Calculated properties

* amorphous ternary oxide containing indium and zinc in a mole ratio of 1 to 3, Zn atom (bonded to 4 O; to 5 O without the defect; 3.90 Å from the defect) at interstitial H (charge -1; as a hydroxyl; nearest metals In at 2.4 Å, In at 2.5 Å, Zn at 2.6 Å, Zn at 2.8 Å and In at 3.0 Å): LAK on r2SCAN geometries (remark: such values missed their lab check; a learned potential made the glass; it may ionize in a larger cell; metals trap two of the electrons, and in HSE06 such forms are almost never as stable as charge +1) ⁶⁷Zn quadrupolar coupling constant C_Q 31.5 MHz
* 5-coordinated surface site of GaF3 (01-12), ligand transfer F* + Al(C2H5)3 → C2H5* + AlF(C2H5)2, which hands C2H5 to a top Ga atom (originally bonded to 5 F), periodic surface cell, 2.01 nm² in area: r2SCAN+rVV10 (remark: this method missed its lab check on barriers; a lower path may exist; a more strongly bound state lies off this path) overall energy barrier, desorption included (largest energy rise from any state to any later state) 2.29 eV
* P segregated to the coincidence interface between Rh(111) and TiN(001), areal solute density 1/1.00 nm⁻², commensurate 16:11 surface cells, θ = 4.3°, ε(TiN) = 2.4%, -0.8%: r2SCAN meta-GGA (remark: this method missed its lab check; an idealized interface, with no sites tried inside the TiN; the host has moments that may be an artifact) Rice-Wang change in cleavage work per impurity atom (negative when embrittling), impurity left on the TiN side of the cleaved interface 1.30 eV, solute-induced change in the work of separation per unit area, with the solute left on the TiN fracture surface 0.21 J/m^2
* wurtzite gallium(III) nitride, F–In defect pair (FN–InGa), charge 0, atom: In with 3 N at 2.17 to 2.19 Å, 1 F at 2.74 Å and 1 Ga at 2.80 Å, part of the defect: PBEsol ΔSCF on r2SCAN geometries (remark: such values missed their lab check, which had only other elements) In 3d binding energy minus that of indium substituting for gallium in charge state 0 -0.48 eV